DFT results

Si(111)/SiO2 interface, Si dangling bond (backed by three Si, a centre of the Pb family) near the interface, 0.8 Å from interface 2 on the Si side by HSE06 (remark: one site in one model; this method failed its lab check) => vertical level above valence band of Si (charge +1 to 0) 0.35 eV, relaxation energy after the vertical transition (charge +1 to 0) 0.25 eV, vertical level above valence band of Si (charge 0 to +1) -0.15 eV, relaxation energy after the vertical transition (charge 0 to +1) 0.24 eV, mass-weighted displacement ΔQ between the charge states (+1/0) 2.4 amu^½ Å